Calculated properties

## hexagonal ordered W₀.₅Mo₀.₅Se₂ in P-6m2, -2.4% biaxial strain in the (0001) plane
rev-vdW-DF2 results
cell parameter a: 3.223 Å
unit-cell parameter c: 13.21 Å
calculated density: 8.322 g/cm³
mean NN distance: 2.529 Å
distance from selenium to the closest atom in its first coordination shell: 2.525 Å
distance from selenium to the furthest atom in its first coordination sphere: 2.533 Å

## monoclinic ordered Ga₀.₅Al₀.₅N in Pm
DFT-PBE results
cell parameter a: 5.142 Å
lattice parameter b: 3.172 Å
unit-cell parameter c: 10.98 Å
calculated density: 4.625 g/cm³
mean NN distance: 1.919 Å
interaxial angle β in the conventional cell: 90.00 degrees

## trigonal ordered Si₀.₅Ge₀.₅ in P3m1, +2% uniaxial strain along [0001]
DFT-PBEsol results
cell parameter a: 3.919 Å
unit-cell parameter c: 9.810 Å
calculated density: 3.845 g/cm³
mean NN distance: 2.405 Å
distance from silicon to the closest atom in its first coordination shell: 2.382 Å
distance from silicon to the furthest atom in its first coordination sphere: 2.436 Å

## orthorhombic CoNiGe₂ in Pmn2₁, +2% biaxial strain in the (001) plane
DFT-PBE results
cell parameter a: 3.474 Å
lattice parameter b: 5.424 Å
unit-cell parameter c: 5.828 Å
calculated density: 7.951 g/cm³
mean NN distance: 2.354 Å
distance from nickel to the closest atom in its first coordination shell: 2.343 Å